First-principles data

Formula & Symmetry & Case & Theory & Volume [Å^3/atom] \\
\hline
Co-Au-Sn compound Co2AuSn & P4/mmm & -1% biaxial strain in the (100) plane & LDA & 14 \\
LiAgAl2Sn2Se8 & Imm2 & +0.5% uniaxial strain along [001] & r2SCAN+rVV10 & 23 \\
B2CSe & I-42d & - & PBEsol & 10 \\
cadmium mercury telluride (Cd2Hg3Te5) & I-4m2 & - & revTPSS & 35 \\
Mg-Ag-Au-Zn compound Mg2AgAu3Zn10 & Cm & - & PET-OMat-S (machine-learned potential) & 17 \\
TaMoRu2Ni2Si6 & Cm & - & PET-OMAD-S (machine-learned potential) & 15 \\
scandium indium sulfide (Sc2InS) & R-3m & +1.5% uniaxial strain along [1-100] & r2SCAN+D3(BJ)-ATM & 21 \\
Sn5SSe3Te & R3m & at 1 GPa & CHGNet 0.3.0 (machine-learned potential) & 28 \\